First-principles data

amorphous gallium-zinc oxide (1:2 Ga:Zn), Ga atom (bonded to 4 O at 1.80 to 1.90 Å) (the lower in coupling of 2 such), melt-quench model no. 5, without defects
functional: r2SCAN with semicore states
remark: such values missed their lab check; a learned potential made the glass
⁷¹Ga NMR quadrupolar coupling parameter C_Q: -21.8 MHz